First-principles data

compound & space group & method & result \\
\hline
rhombohedral BrIN$_{2}$Sr$_{4}$ & R$\bar{3}$m, No. 166 & r2SCAN+rVV10 & elastic constant C$_{11}$ 97.0 GPa; elastic constant C$_{12}$ 31.0 GPa; elastic constant C$_{13}$ 26.9 GPa; elastic constant C$_{33}$ 91.2 GPa; elastic constant C$_{44}$ 29.6 GPa; elastic constant C$_{14}$ -7.1 GPa \\
monoclinic C$_{10}$H$_{12}$MnN$_{2}$O$_{8}$S$_{2}$ & P2$_{1}$/c, No. 14 & r2SCAN+rVV10 & elastic constant C$_{46}$ 4.3 GPa \\
triclinic AgBaF$_{6}$ & P$\bar{1}$, No. 2 & DFT (r2SCAN) & elastic constant C$_{44}$ 32.6 GPa; elastic constant C$_{55}$ 30.5 GPa; elastic constant C$_{66}$ 24.3 GPa; elastic constant C$_{14}$ 10.6 GPa; elastic constant C$_{15}$ -0.1 GPa; elastic constant C$_{16}$ -1.6 GPa \\
monoclinic Se$_{2}$SiSr$_{2}$Te$_{2}$ & P2$_{1}$/m, No. 11 & r2SCAN+rVV10 & elastic constant C$_{44}$ 20.0 GPa; elastic constant C$_{55}$ 24.7 GPa; elastic constant C$_{66}$ 13.0 GPa; elastic constant C$_{15}$ -10.2 GPa; elastic constant C$_{25}$ 1.5 GPa; elastic constant C$_{35}$ 8.7 GPa \\
monoclinic LaO$_{6}$Ta$_{2}$ & C2/m, No. 12 & DFT (r2SCAN) & elastic constant C$_{11}$ 182 GPa; elastic constant C$_{12}$ 56.4 GPa; elastic constant C$_{13}$ 102 GPa; elastic constant C$_{22}$ 444 GPa; elastic constant C$_{23}$ 84.5 GPa; elastic constant C$_{33}$ 242 GPa \\
tetragonal O$_{5}$TaV & P4/n, No. 85 & DFT (r2SCAN) & elastic constant C$_{16}$ -1.9 GPa \\
BaLa2PdO5 & P4/mbm & DFT (r2SCAN) & elastic constant C$_{11}$ 186 GPa; elastic constant C$_{12}$ 99.4 GPa; elastic constant C$_{13}$ 78.6 GPa; elastic constant C$_{33}$ 227 GPa; elastic constant C$_{44}$ 44.5 GPa; elastic constant C$_{66}$ 62.3 GPa \\
La3In3Al & C2/m & DFT (r2SCAN) & elastic constant C$_{46}$ -0.3 GPa \\
Sc8C2O & C2/m & DFT (r2SCAN) & elastic constant C$_{11}$ 168 GPa; elastic constant C$_{12}$ 58.9 GPa; elastic constant C$_{13}$ 41.5 GPa; elastic constant C$_{22}$ 170 GPa; elastic constant C$_{23}$ 46.6 GPa; elastic constant C$_{33}$ 169 GPa \\
hexagonal AuC$_{2}$Hf$_{3}$ & P6$_{3}$/mmc, No. 194 & DFT (r2SCAN) & elastic constant C$_{11}$ 353 GPa; elastic constant C$_{12}$ 104 GPa; elastic constant C$_{13}$ 112 GPa; elastic constant C$_{33}$ 289 GPa; elastic constant C$_{44}$ 51.8 GPa \\
NiIr5 & Cm & DFT (r2SCAN) & elastic constant C$_{11}$ 544 GPa; elastic constant C$_{12}$ 213 GPa; elastic constant C$_{13}$ 269 GPa; elastic constant C$_{22}$ 591 GPa; elastic constant C$_{23}$ 212 GPa; elastic constant C$_{33}$ 498 GPa \\
tetragonal GaHf$_{2}$Pd$_{9}$ & P4/mmm, No. 123 & DFT (r2SCAN) & elastic constant C$_{11}$ 268 GPa; elastic constant C$_{12}$ 146 GPa; elastic constant C$_{13}$ 147 GPa; elastic constant C$_{33}$ 259 GPa; elastic constant C$_{44}$ 100 GPa; elastic constant C$_{66}$ 101 GPa \\
Zr2CoP & Amm2 & DFT (r2SCAN) & elastic constant C$_{11}$ 224 GPa; elastic constant C$_{12}$ 129 GPa; elastic constant C$_{13}$ 88.7 GPa; elastic constant C$_{22}$ 227 GPa; elastic constant C$_{23}$ 86.8 GPa; elastic constant C$_{33}$ 273 GPa \\
C10H8ClCuN2S & P-1 & r2SCAN+rVV10 & elastic constant C$_{44}$ 5.7 GPa; elastic constant C$_{55}$ 9.0 GPa; elastic constant C$_{66}$ 6.7 GPa; elastic constant C$_{14}$ 0.6 GPa; elastic constant C$_{15}$ -1.5 GPa; elastic constant C$_{16}$ -0.3 GPa \\
orthorhombic ordered Ta$_{0.75}$Nb$_{0.25}$Mo$_{2}$ & Immm, No. 71 & DFT (r2SCAN) & elastic constant C$_{44}$ 98.7 GPa; elastic constant C$_{55}$ 97.2 GPa; elastic constant C$_{66}$ 149 GPa \\
hexagonal C$_{2}$GaInTa$_{4}$ & P$\bar{6}$m2, No. 187 & DFT (r2SCAN) & elastic constant C$_{11}$ 338 GPa; elastic constant C$_{12}$ 104 GPa; elastic constant C$_{13}$ 148 GPa; elastic constant C$_{33}$ 319 GPa; elastic constant C$_{44}$ 136 GPa \\
Zr5Zn & C2/m & DFT (r2SCAN) & elastic constant C$_{46}$ -6.0 GPa \\
NiPtGa & C2/m & DFT (r2SCAN) & elastic constant C$_{11}$ 276 GPa; elastic constant C$_{12}$ 189 GPa; elastic constant C$_{13}$ 146 GPa; elastic constant C$_{22}$ 271 GPa; elastic constant C$_{23}$ 154 GPa; elastic constant C$_{33}$ 308 GPa \\
Y2ScSb3 & C2/m & r2SCAN+rVV10 & elastic constant C$_{46}$ 19.8 GPa \\
orthorhombic Ba$_{2}$Bi$_{2}$Sn & Immm, No. 71 & r2SCAN+rVV10 & elastic constant C$_{44}$ 12.8 GPa; elastic constant C$_{55}$ 23.5 GPa; elastic constant C$_{66}$ 29.1 GPa \\
monoclinic CsH$_{6}$KO$_{10}$STe & P2$_{1}$/c, No. 14 & DFT (r2SCAN) & elastic constant C$_{46}$ -3.8 GPa \\
monoclinic yttrium(III) selenide (Y$_{2}$Se$_{3}$) & C2/m, No. 12 & r2SCAN+rVV10 & elastic constant C$_{46}$ 7.2 GPa \\
triclinic CuO$_{10}$U$_{3}$ & P$\bar{1}$, No. 2 & DFT (r2SCAN) & elastic constant C$_{44}$ 53.5 GPa; elastic constant C$_{55}$ 63.7 GPa; elastic constant C$_{66}$ 64.4 GPa; elastic constant C$_{14}$ -15.4 GPa; elastic constant C$_{15}$ 11.4 GPa; elastic constant C$_{16}$ -22.4 GPa \\
tetragonal AgCuTi$_{2}$ & P4mm, No. 99 & DFT (r2SCAN) & elastic constant C$_{11}$ 183 GPa; elastic constant C$_{12}$ 108 GPa; elastic constant C$_{13}$ 114 GPa; elastic constant C$_{33}$ 177 GPa; elastic constant C$_{44}$ 84.2 GPa; elastic constant C$_{66}$ 88.7 GPa \\